Simulation summary

At the DFT-PBE level, Ni2B [I4/mcm] shows an a-axis lattice constant of 4.975 Å and a lattice constant c of 4.264 Å. When it is measured, a = 4.993, c = 4.249 Å (CuAl2 type).
According to DFT-PBE, the (100) surface of Sr2TiSnO6 [P4/mbm] (11.3 Å film) has a calculated E_g (direct) of 2.297 eV.
At the HSE06@PBE level, the (100) surface of orthorhombic MgGeN2 [Pna21] (13.7 Å film) shows an electron affinity χ of 3.1 eV.
According to HSE06@PBE, alpha-Ga2O3 (0001) [R-3c, #167] (6.8 Å film) has a calculated E_g (direct) of 4.564 eV. In experiments on bulk Ga2O3 (α (corundum), R-3c), the smallest direct gap is 5.3 eV.
According to DFT-PBE, the sodium lithium manganese chloride NaLi5MnCl8 [Immm, #71] has a G_H of 14.44 GPa, an isotropic Young's modulus in the Voigt–Reuss–Hill (VRH) scheme of 36.51 GPa, a maximum phonon frequency at Γ (simulation cell) of 351.0 1/cm, a largest single-site spin moment (m_max) of 4.356 μ_B, a Na6MnCl8–Li6MnCl8 mixing energy (Fm-3m endmembers as reference) of 9.707 meV atom⁻¹ and a Voigt-Reuss-Hill Poisson ratio ν_VRH of 0.264.
At the DFT-r2SCAN level, the (010) surface of Na2PbO2 [P212121] (13.5 Å film) shows a calculated E_g (direct) of 2.609 eV.
At the SevenNet-l3i5 (machine-learned potential) level, a neutral N antisite on the C site in C3Hf4N [Pm-3m, #221] (32-atom cell, from the pure elements) shows a formation energy of -1.7 eV.
According to HSE06@PBE, ClCsO3 (100) [Pmn2_1, #31] (16.4 Å film) has a VBM depth below vacuum of 7.4 eV.